InGaZnO₄ in the amorphous phase, O atom (neighbours Zn at 1.93 Å (which has 4 O), Ga at 1.96 Å (4 O), Zn at 2.01 Å (5 O), In at 2.21 Å (6 O); 2.51 Å from the defect) at interstitial H (charge -1; as H on metal; nearest metals Ga at 1.7 Å, Zn at 1.7 Å, Zn at 2.8 Å, Ga at 3.1 Å and Zn at 3.2 Å) by DFT-r2SCAN (remark: not checked against measurements; a learned potential made the glass; usually not the lowest form at this charge; without the cell's charged background, about 0.2 eV higher per unit of positive charge; with the core hole its sign may differ) -> initial-state O 1s binding-energy shift (relative to its element's mean in the defect-free film) -0.42 eV, initial-state O 1s binding-energy shift (relative to the same atom without the defect) -0.43 eV